{"compound": "bare InAs(110)", "system": "surface In atom (bonded to 3 As, and to Cl of the adsorbate; 0.3 Å below the adsorbate-free surface's top heavy atom) beside the adsorbed product of the step MoO2Cl2 → MoO2Cl* + Cl*, coverage 0.64 per nm²", "method": "r2SCAN+rVV10", "remark": "the product may have lower forms", "In-As bond length (min) [Å]": 2.60, "distance from In to its farthest bonded As neighbor [Å]": 2.82, "r(In_surf–Cl_ads) [Å]": 2.38}